At the r2SCAN+rVV10 level, hexagonal BaNiZn (space group P63/mmc, no. 194) shows a theoretical VBM–CBM gap of 0.00 eV.
At the DFT-PBEsol level, ScInPbI6 (space group P312) shows a direction-averaged optical dielectric constant of 6.210 and a directionally averaged long-wavelength refractive index of 2.492.
At the WC level, HgSbAs (space group R3m) shows a DOS near E_F (about ±0.2 eV) of 0.375 states/eV per atom and a mean Fermi speed of 9.433 10⁵ m/s.
At the DFT-PBEsol level, rhombohedral CdTl4P4S (space group R3m, no. 160) (at 1 GPa) shows a minimum optical phonon frequency ω_min at the Γ point (imaginary modes negative) of 24.50 cm^-1.
At the DFT-r2SCAN level, hexagonal NbNi2 (space group P6/mmm, no. 191) (on the lattice of MoNi2) (remark: without LO-TO splitting) shows a highest optical phonon frequency at Γ of 301 cm^-1.
According to DFT (LDA), K4CdBi2 (space group R-3m) has a theoretical VBM–CBM gap of 0.30 eV.
At the r2SCAN+SOC level, orthorhombic Ta2ZnAl (space group Amm2, no. 38) shows a ΔE_f of -0.17 eV/atom.
At the DFT-PBEsol level, monoclinic Cd2ZnO3 (space group Cc, no. 9) (at 2.5 GPa) (remark: without LO-TO splitting) shows a highest optical phonon frequency at Γ of 521 cm^-1.
According to DFT-r2SCAN, orthorhombic Cd3Y6Al2In (space group Immm, no. 71) has a D_calc of 5.692 g/cm³, an average nearest-neighbor distance of 3.175 Å, a cell parameter a of 5.224 Å, a b-axis length of 7.405 Å, a c-axis lattice parameter of 15.68 Å and an avg. NN distance at the Cd site (8 neighbors) of 3.202 Å.
At the DFT-r2SCAN level, tetragonal VCr7 (space group I4/mmm, no. 139) shows a cell parameter a of 4.021 Å, a c-axis lattice parameter of 11.40 Å, a D_calc of 7.476 g/cm³ and an average nearest-neighbor distance of 2.458 Å.
According to DFT-PBEsol, tetragonal Sc2HfInC (space group P4/mmm, no. 123) (+1.5% uniaxial strain along [110]) (remark: without LO-TO splitting) has a highest optical phonon frequency at Γ of 557 cm^-1.
According to DFT-PBEsol, tetragonal In2AlN3 (space group I-4m2, no. 119) has a volume of 13.6 Å3/atom.